Formula, Space group, Case, Method, Remark, Electron effective mass [m_e]
MgZn3STe3, Pm, -, HSE06, -, 0.18
CaBa2S3, "Immm, no. 71", -, SCAN, doubtful, 0.44
Sb3AsSe6, "P2_1/m, no. 11", "2D form, number of layers: 1", rVV10, -, 0.30
silver chromium thiophosphate, "P2/c, no. 13", "2D form, 2L", r²SCAN+rVV10, not the ground state, 1.15
V3NbSr5O15, "P3m1, no. 156", -, r2SCAN, doubtful, 1.78
HgCd4S4Te, "Cm, no. 8", -, r²SCAN+rVV10, -, 0.10
silicon monoselenide, "Cmc2_1, no. 36", -, MVS, -, 0.39
AlGa5N5P, P1, -, PBEsol, -, 0.16